1. rutile germanium dioxide, substitutional Fe on the Ge site: DD-RSH-CAM shortest Fe–O separation, defect charge +1 1.89 Å, distance of the Fe atom from the lattice site, charge +1 0.00 Å, shortest Fe–O separation, defect charge 0 1.89 Å, distance of the Fe atom from the lattice site, charge 0 0.00 Å, shortest Fe–O separation, defect charge -1 1.97 Å, distance of the Fe atom from the lattice site, charge -1 0.00 Å
2. PZT 50/50 [R3m, #160], substitutional Fe on the Zr site: DD-RSH-CAM shortest Fe–O separation, defect charge -3 1.99 Å, distance of the Fe atom from the lattice site, charge -3 0.05 Å, shortest Fe–O separation, defect charge -4 2.03 Å, distance of the Fe atom from the lattice site, charge -4 0.13 Å